Simulation summary

When a (116)-oriented In2AlP3 surface (space group No. 119) (In2AlP3-terminated, with In2AlP3 beneath, from the bulk band edges) is calculated with r²SCAN, the E_vac − E_CBM is 3.7 eV.

When antisite B on the Al sublattice in Cu2AlBS4 (space group No. 82) (in the growth that favours it most) is calculated with r2SCAN with HSE06 band edges, the formation energy with the Fermi level at midgap is 0.40 eV.

When a Cl substitutional on O paired with a Si substitutional on Zr in m-ZrO2 is calculated with PBE0 (remark: Cl_O–Si_Zr(+5) can rearrange into a lower defect; Cl_O–Si_Zr(+5) may not be converged; the host may rearrange around Cl_O–Si_Zr(+3); the host may rearrange around Cl_O–Si_Zr(+5)), the (+5/+3) CTL above the VBM is 0.62 eV.

We ran HSE on a (110)-oriented MgCdGe2As4 surface (space group No. 82) (As-terminated, with MgGe beneath, from the bulk band edges) and found that its E_vac − E_CBM is 4.1 eV.

When the (001) surface of Au2AgAl (space group P4/mmm) (ending in half a plane of Ag over Au) is calculated with r²SCAN, the half the trace of the surface stress tensor (tensile positive) is 0.5 N/m.

We ran r2SCAN+rVV10 on a (010)-oriented Sr5In2P6 surface (space group No. 55) (P-terminated, with Sr, In and P beneath, from the bulk band edges) and found that its E_vac − E_CBM is 3.1 eV.

When the (010) surface of TiO2(B) (space group C2/m) (ending in TiO2 over TiO2) is calculated with r²SCAN, the position of filled surface states above the valence band edge is 0.39 eV and the half the trace of the surface stress tensor (tensile positive) is 2.4 N/m.

We ran r²SCAN on a (110)-oriented cubic Laves phase PuRh2 surface (Rh-terminated, with PuRh beneath) and found that its work function Φ is 4.1 eV.